Simulation summary

rhombohedral Ga4CdAs4S in R3m by r2SCAN (remark: without LO-TO splitting) => top optical phonon 351 cm-1